Calculated properties

formula, symmetry, system, functional, remark, substitution energy [eV]
Al4Ba2Si3Ge, #21, "Si-site Sb (Sb_Si) (5-fold site), 1 out of 9", r2SCAN-L, doubtful: it includes the strain energy of another functional's geometry, -0.11
Al3GaPAs3, #38, "As-site Ge (Ge_As) (next to 4 Al), 1 out of 18", DFT-LDA, doubtful: it includes the strain energy of another functional's geometry, 1.95
CuMoTi2, #123, "Ti-site Mg (Mg_Ti), 1 out of 16", DFT (PBEsol), -, 1.09
D019 Fe3Ga, P63/mmc, "Cr substituting for Fe, 1 in 18", r2SCAN meta-GGA, doubtful, 0.56
Cu3Au-type Pt3Ti, -, "Pt-site Rh (Rh_Pt), 1 out of 24", DFT (PBEsol), -, -0.15
W4MoS10, R3m, "P substituting for S (site 5 of 10), 1 in 30", DFT-LDA, doubtful: it includes the strain energy of another functional's geometry, 1.93
Sn3AuNa2, #194, "Na-site W (W_Na) (6-fold site), 1 out of 8", r2SCAN+rVV10, -, 4.85
Mg3CdSn2O8, Imm2, "N substituting for O (next to 1 Cd, 2 Mg and 1 Sn), 1 in 16", r2SCAN meta-GGA, -, 5.28